Computed values

a shorted capacitor of polar (Pca21) ZrO2 (001) between WSi2(110) electrodes, 8 cation planes thick, tetragonal WSi2 strained to fit the film, abrupt single-domain model, polarization counted from cubic fluorite, at the interface that the polarization points away from
functional: r²SCAN+rVV10
remark: not checked against measurements; the electrode is strained by up to 7.2%
2D density of O(film)···Si(electrode) close contacts: 5.0 per nm²
shortest distance from a film oxygen atom to an electrode silicon atom: 1.67 Å
mean contact distance d(O_film–Si_electrode): 1.71 Å
2D density of O(film)···W(electrode) close contacts: 5.0 per nm²
shortest distance from a film oxygen atom to an electrode tungsten atom: 2.09 Å
mean contact distance d(O_film–W_electrode): 2.25 Å